According to rev-vdW-DF2, the reaction Rh(MeCp)(chd)* → Rh(chd)* + (MeCp)* on Rh(111) precovered with 1.3 (MeCp) per nm² (1.57 nm² cell, chd: 1,3-cyclohexadiene) (remark: the saddle is mainly another motion than the bond's breaking) has a Rh-C separation at the saddle point for the dissociating bond of 2.27 Å, a TS imaginary mode frequency with a frozen slab (absolute value) of 43 cm-1, a net charge on the adsorbate at the saddle point (Bader partitioning) of -0.03 e and a ZPE(TS) − ZPE(reactant state) of -0.08 eV.
At the DFT (r2SCAN) level, an O atom (bonded to 1 In and 2 Ga; 2.94 Å from the defect) at interstitial H (charge -1; as a hydroxyl; nearest metals Ga at 2.4 Å, Ga at 2.7 Å, In at 2.8 Å, In at 3.0 Å and Ga at 3.1 Å) in In-Ga-Zn oxide (amorphous, 1:4:1 metal atomic ratio) (remark: such values missed their lab check; a learned potential made the glass; metals trap two of the electrons, and in HSE06 such forms are almost never as stable as charge +1) shows a ¹⁷O C_Q of -4.46 MHz and an asymmetry parameter η of the electric field gradient tensor of 0.77.
At the ωB97M-V//ωB97X-D3(BJ) level, the reactant complex of the gas-phase ligand exchange ScCl3 + Si(CH3)3(N(CH3)2) → Sc(N(CH3)2)Cl2 + SiCl(CH3)3 (singlet) (remark: not checked against measurements) shows a ΔH_298 with respect to the isolated reactants of -172.0 kJ/mol.
According to r2SCAN with semicore states, an In atom (bonded to 5 O at 2.09 to 2.24 Å) in amorphous indium gallium oxide with an atomic In:Ga ratio of 1:2 (defect-free, quenched sample 5) (remark: such values missed their lab check, which had only other elements; a learned potential made the glass) has a ¹¹⁵In C_Q of 357 MHz.
At the DFT (r2SCAN) level, a regular Si atom (as a self-trapping site) near the interface of nitrided SiO2 on Si(001) (2.8 Å into the amorphous SiO2 from interface 1, at a site bonded to 2 N + 2 O) (remark: one site in one model; shallow levels aren't counted) shows a stable charge state throughout the Si band gap of 0.00 e.
According to DFT (PBEsol), N at a vacancy of Au near Au on Al's site in AuAl (space group P21/m) (replacing one 2e Al atom whose nearest neighbor is Au at 2.59 Å, cell with β = 92°) (remark: not checked against measurements; may depend on the cell's size; probably only metastable against splitting into two defects) has a formation energy relative to that of interstitial N next to a vacancy of Al, vacancy on the 2e Al site whose nearest neighbor is Au at 2.59 Å, in a hole beside the vacant site of -0.37 eV.
At the HSE06 on r2SCAN+rVV10 geometries level, polar orthorhombic (Pca21) ZrO2 with Sn on 6.25% of the cation sites ((001) film at -2% biaxial strain, one quasi-random Zr30Sn2O64 cell, uniform polarization reversal with the polar and spacer layers swapping roles) shows a theoretical band gap Eg (at the transition state) of 5.47 eV.
According to rev-vdW-DF2, the band of the antisymmetric Si-C stretch of CH3 bonded to Si (mixed with the rock of CH3 bonded to Si; one mode per cell) at the reacting site after the step SiMe3(NMe2) → SiMe3* + NMe2* on clean Ag(111) surface (1.2 nm² cell) (remark: the product may have lower forms) has a bond length averaged over the stretching bonds of 1.902 Å.
According to LAK on r2SCAN geometries, an H atom (neighbours Zn at 1.75 Å (which has 3 O), In at 1.88 Å (4 O); nearest O at 2.65 and 2.68 Å) at an O vacancy holding one H (charge 0; as H on metal; the missing O was bonded to 2 In and 1 Zn; nearest metals In at 2.0 Å, Zn at 2.1 Å, In at 2.6 Å, Ga at 3.2 Å and Ga at 3.3 Å) in amorphous InGaZnO4 cooled from the melt at 270 K/ps (remark: a learned potential made the glass; it may ionize in a larger cell; this form is never the stable one in HSE06) has a s-like net spin within the atom's PAW radius of 0.003 electrons.
At the HSE06 on r2SCAN geometries level, a Zn atom (bonded to 4 O; 2.28 Å from the defect) at interstitial H (charge -1; as a hydroxyl; nearest metals Zn at 2.3 Å, Zn at 2.5 Å, Zn at 2.6 Å, Zn at 2.6 Å and Ga at 2.8 Å) in amorphous gallium zinc oxide with an atomic Ga:Zn ratio of 1:1 (remark: such values missed their lab check; a learned potential made the glass; metals trap two of the electrons) shows a zinc-67 quadrupolar coupling C_Q of -18.6 MHz.
At the hybrid DFT (HSE06) level, the boron–oxygen complex (BAl–ON) in 2H-aluminum nitride (charge 0, spin 1/2, about Cs symmetry, nucleus: O with 3 Al at 1.82 to 1.83 Å, part of the defect, 2.96 Å from the atom with the most spin) shows a ¹⁷O A-tensor eigenvalue of smallest magnitude of -0.07 MHz, an intermediate-magnitude principal value of the ¹⁷O hyperfine tensor of -0.08 MHz, a largest-magnitude principal value of the ¹⁷O hyperfine tensor of -0.80 MHz and a core-polarization contribution to the ¹⁷O isotropic hyperfine coupling constant of 0.04 MHz.
According to hybrid DFT (HSE06), substitutional zinc (Zn_Hf) near the interface in an amorphous HfO2-on-InGaZnO4 stack, both layers amorphous (0.5 Å into the amorphous HfO2 from interface 2, at a site bonded to 8 O) (remark: one site in one model; a metastable level; involves a charge at which the stack's own anions bond to each other; not converged with the cell's size; this method missed its lab check) has a Fermi level above the amorphous InGaZnO4 VBM at which charge states 0 and -1 have equal formation energy of 1.90 eV, a trap level (0/-1) below EC of a-InGaZnO4 of 0.73 eV, a Fermi level above the amorphous HfO2 VBM at which charge states 0 and -1 have equal formation energy of 1.38 eV and a trap level (0/-1) below EC of a-HfO2 of 4.17 eV.
According to transition-state theory on HSE06-D3(BJ)//r2SCAN+rVV10, the reaction Ni(CO)4 → Ni(CO)3* + CO (neutral ligand's displacement) on monoclinic HfO2(-111) with hydroxyl coverages of 2.3 OH/nm² (terminal) and 2.3 OH/nm² (bridging) (1.31 nm² cell) (remark: not checked against measurements) has a log10(rate/s⁻¹) per free site from the gas at 1 Torr, 100 °C of -3.7, a log10(rate/s⁻¹) per free site from the gas at 1 Torr, 200 °C of -2.7, a log10(rate/s⁻¹) per free site from the gas at 1 Torr, 300 °C of -2.1, a log10(rate/s⁻¹) per free site from the gas at 1 Torr, 400 °C of -1.6, a common logarithm of the rate constant in s⁻¹ for the adsorbed reactant to cross the barrier at 100 °C of -1.3 and a common logarithm of the rate constant in s⁻¹ for the adsorbed reactant to cross the barrier at 200 °C of 1.8.
According to r2SCAN+rVV10, Mg/W co-doped tetragonal HfO2 (P42/nmc) with 6.25% Mg and 6.25% W on the cation sites (stress-free, one quasi-random Hf28Mg2W2O64 cell) (remark: this method missed its lab check; the tetragonal cell is distorted, and is tetragonal only on average; linear only in small fields) has an average clamped static dielectric constant of 41.8, a minimum principal value of the static relative permittivity tensor at fixed strain of 18.6, an intermediate principal component of the static permittivity tensor (clamped) of 46.9 and a highest principal static relative permittivity at constant strain of 59.9.
According to TASK on r2SCAN geometries, W-doped MgZnO2 (Pmc2₁), 12.5% W_Zn, 2.6×10²¹ cm⁻³ (ordered alloy, periodic array of neutral dopants, at the undoped r2SCAN lattice, site symmetry m, no spin-orbit coupling) (remark: not checked against measurements; the host is distorted throughout the cell; another form is close in energy, and other methods may prefer it; the valence band edge is ill-defined) has a mean energy of the second-lowest majority-spin W d level in the conduction band relative to the VBM of 7.04 eV, a lower band edge of the next-to-lowest majority-spin W d level inside the conduction band, above EV of 5.14 eV, a top of the second-lowest spin-majority W d sub-band lying in the conduction band relative to the valence band maximum of 8.89 eV, an occupation of the second-lowest W-d state within the conduction band (majority-spin channel) of 0.0 % and a fraction of the second-lowest majority-spin W d conduction-band state localized on W of 39 %.
According to r2SCAN with HSE06 band edges, ruthenium at an interstitial site (Ru_i) in rhombohedral LAO (remark: a lower state may be missing; less sure for a partly filled d or f shell; r2SCAN misplaces the host's 4f levels; a charge may not be stable; an unsure finite-size correction; the carriers may be the host's own; the host's gap may be too narrow) has a charge-state transition level (6+/5+) referenced to the VBM of 0.25 eV and a charge-state transition level (6+/5+) under the CBM of 5.06 eV.
At the DFT (r2SCAN) level, S on the Cu sublattice at the metastable structure of the Σ5 (310)[001] symmetric tilt boundary in θ-CuAl2 (one solute atom per 0.91 nm²) (remark: not checked against measurements; the solute relaxes over 1 Å off that site) shows a segregation energy from its most stable form, off the lattice sites beside an empty Cu site, in bulk CuAl2 (negative if bound) (most stable site) of -1.47 eV.
According to PBEsol ΔSCF on r2SCAN+rVV10 geometries, a surface O atom (bonded to H, and to In of the adsorbate; accepting 2 H bonds from O, donating an H bond to O; 1.3 Å above the adsorbate-free surface's top heavy atom) beside reacted InMe3 (split into C2H7InO (with OH from the slab, with no bond to the surface) and CH3 (on Si)) on fully OH-functionalized Si(111), one OH per top-layer atom (coverage 0.87 per nm²) (remark: its lab check passed, but had no case like this; an idealized termination; other products may be lower) has an O 1s core-level binding energy (CLBE, from the surface's pre-adsorption vacuum level, aligned to one measured peak) of 535.68 eV.
At the DD-r2SCAN level, the hafnium–oxygen complex (Hf_Al–O_i) in sapphire (aluminum oxide) (in its lowest form at each charge) (remark: not checked against measurements) shows a charge-state -1 relaxation volume, Fermi level pinned to the valence band edge of 18.2 Å3, a relaxation volume in charge state -1 with the Fermi level at the conduction band minimum of 10.1 Å3, a strain derivative of the defect formation energy, dE_f/dε, for biaxial tension in the (001) plane, q = -1, EF at the VBM of -600 meV/%, a rate of change of the formation energy with uniaxial-stress tensile strain along [100], q = -1, Fermi energy at the valence band edge, lowest value over orientations of -268 meV/% and a maximum strain derivative of the defect formation energy over orientations, uniaxial tension along [100], charge state -1, Fermi level at the VBM of -176 meV/%.
At the HISS level, an As dangling bond (backed by two Ga and one Al) with S in place of the As near the interface of Al2O3 on As-terminated GaAs(001) (1.0 Å into the GaAs from interface 2, the lower As-terminated (001) face of GaAs against Al2O3) (remark: one site in one model; the carrier is trapped on other atoms nearby; the same calculation in HSE06 missed its lab check) shows a trap energy ET − EV for the +2/+1 transition, with respect to the GaAs valence band of 0.11 eV.
According to LAK on r2SCAN geometries, an In atom (bonded to 5 O; 2.70 Å from the defect) at interstitial H (charge +1; as a hydroxyl; nearest metals In at 2.6 Å, Ga at 2.7 Å, In at 2.7 Å, In at 2.8 Å and In at 2.8 Å) in amorphous In-Ga-Zn oxide (In:Ga:Zn = 3:1:1) (remark: such values missed their lab check, which had only other elements; a learned potential made the glass) has a ¹¹⁵In C_Q of 200 MHz.
According to rev-vdW-DF2//r2SCAN+rVV10, the reaction OH* + phenol → OPh* + H2O (surface group's replacement) on hydroxylated wurtzite ZnO(0001) with 5.6×10¹⁴ cm⁻² bridging OH groups (1.08 nm² cell) (remark: not checked against measurements; no saddle was found; the barrier from the intact adsorbed state is unknown; the polar slab has an unscreened field; the product isn't quite the equation's) has an overall energy barrier including desorption (largest rise from any state to a later one) of 1.27 eV.
At the optB88-vdW//rev-vdW-DF2 level, HCN adsorbed on Si-terminated tetragonal WSi2(112) precovered with 14.5 Si per nm² (1.24 nm² cell) (remark: the same calculation in rev-vdW-DF2 missed its lab check on clean surfaces; an adsorbed state may be short-lived; the search may have missed a lower arrangement of the layer) shows an adsorption energy E_ads (negative = bound) of -1.70 eV.
At the rev-vdW-DF2 level, the band of the Hf-O stretch of O bonded to C and Hf (mixed with the skeletal bend at O bonded to C and Hf; one mode per cell) at the reacting site after the step O-HfCl3* + glycol → O-HfCl2(OCH2CH2OH)* + HCl (earlier: HfCl4 binds at O-H and loses Cl as HCl) on α-cristobalite SiO2(101) surface with 4.9 single silanol groups per nm² (1.6 nm² cell) (remark: the product may have lower forms) shows a bond length averaged over the stretching bonds of 1.996 Å.